Simulation summary

CsRbAu2 [Amm2]; PET-OMat-S (machine-learned potential); softest optical mode frequency at q = 0 (negative if unstable) 35.87 cm^-1
RhPt₂Ni₂Al₅ [P4/mmm, No. 123]; DFT-PBEsol; softest optical mode frequency at q = 0 (negative if unstable) 54.10 cm^-1
Co₃Cu₄ [Imm2, No. 44]; DFT-PBEsol; softest optical mode frequency at q = 0 (negative if unstable) 72.78 cm^-1
Mo₅Ag [C2/m, No. 12]; PET-MAD-S 1.6 (machine-learned potential); softest optical mode frequency at q = 0 (negative if unstable) 120.6 cm^-1
Ba₄MgIn [P4/mmm, No. 123]; DFT-PBEsol; softest optical mode frequency at q = 0 (negative if unstable) 27.34 cm^-1
CoPt₃Ni₂ [Cmmm, No. 65]; PET-OMat-S (machine-learned potential); softest optical mode frequency at q = 0 (negative if unstable) 76.96 cm^-1
Ti4NO [I41md]; DFT-PBEsol; softest optical mode frequency at q = 0 (negative if unstable) 45.46 cm^-1
CaTi₂Ir₃ [P4/mmm, No. 123]; PET-MAD-S 1.6 (machine-learned potential); softest optical mode frequency at q = 0 (negative if unstable) 62.73 cm^-1
YPdBi₂ [P4/nmm, No. 129]; PET-OMAD-S (machine-learned potential); softest optical mode frequency at q = 0 (negative if unstable) 37.23 cm^-1
Sn₂Si₅ [C2/m, No. 12]; PET-MAD-S 1.6 (machine-learned potential); softest optical mode frequency at q = 0 (negative if unstable) 62.19 cm^-1
Ni₃In [I4/mmm, No. 139]; PET-OMat-S (machine-learned potential); softest optical mode frequency at q = 0 (negative if unstable) 145.4 cm^-1
LaRhGe [I41md]; DFT-PBEsol; softest optical mode frequency at q = 0 (negative if unstable) 26.22 cm^-1
Ag₃Cu₂ [P4/mmm, No. 123]; PET-OMat-S (machine-learned potential); softest optical mode frequency at q = 0 (negative if unstable) 36.95 cm^-1
Sr₂Sn₃O₈ [C2/m, No. 12]; rigid-ion Morse (force field); softest optical mode frequency at q = 0 (negative if unstable) 103.2 cm^-1
CoCu₂ [P2/m, No. 10]; DFT-PBEsol; softest optical mode frequency at q = 0 (negative if unstable) 104.5 cm^-1
Ni₇Cu₃ [C2/m, No. 12]; EAM (force field); softest optical mode frequency at q = 0 (negative if unstable) 110.9 cm^-1
LiLuSTe [P3m1]; PET-OMAD-S+D3(BJ) (machine-learned potential); softest optical mode frequency at q = 0 (negative if unstable) 77.90 cm^-1
V5Cr4Zn [P4/mmm]; MACE-MPA-0 (machine-learned potential); softest optical mode frequency at q = 0 (negative if unstable) 60.73 cm^-1
Ni₂Cu₃Al₃ [P6̄2m, No. 189]; MACE-MPA-0 (machine-learned potential); softest optical mode frequency at q = 0 (negative if unstable) 69.69 cm^-1
KNa₂VSe₄ [I4̄2m, No. 121]; PET-OMAD-S (machine-learned potential); softest optical mode frequency at q = 0 (negative if unstable) 38.65 cm^-1
Ru2PtNiAl4 [P4mm]; DFT-PBEsol; softest optical mode frequency at q = 0 (negative if unstable) 78.31 cm^-1
MoNi₃ [P6₃/mmc, No. 194]; SevenNet-l3i5 (machine-learned potential); softest optical mode frequency at q = 0 (negative if unstable) 66.25 cm^-1
ordered W₀.₅Mo₀.₅Pt₂ [P4/mmm, No. 123]; DFT-PBEsol; softest optical mode frequency at q = 0 (negative if unstable) 48.96 cm^-1
NaHClBr [Cm, No. 8]; PET-OMAD-S (machine-learned potential); softest optical mode frequency at q = 0 (negative if unstable) 70.80 cm^-1